Simulation summary

formula & case & functional & remark & result \\
\hline
clean (0001) surface of ruthenium & surface Ru atom (bonded to 9 Ru, and to Cl of the adsorbate; level with the adsorbate-free surface's top heavy atom; one of 2 alike) beside intact adsorbed Si(nPr)Cl3, coverage 0.99 per nm² & PBEsol ΔSCF on r2SCAN+rVV10 geometries & its lab check passed, but had no case like this; at best metastable, as a reacted form is lower & Ru 3d5/2 BE (vs. E$_{F}$, one-point calibration to experiment) 279.73 eV; E$_{B}$(Ru 3d5/2) − E$_{B}$(substrate Ru 3d5/2) -0.27 eV \\
bare RuAl(110) & surface Ru atom (bonded to 6 Al and 4 Ru, and to C and S of the adsorbate; 0.2 Å above the adsorbate-free surface's top heavy atom) beside reacted thiophene (rearranged), coverage 1.00 per nm² & RPBE ΔSCF on r2SCAN+rVV10 geometries & its lab check passed, but had no case like this; its calibration, in a metal, may not carry over; other products may be lower & Ru 3d5/2 BE (vs. E$_{F}$, one-point calibration to experiment) 279.32 eV \\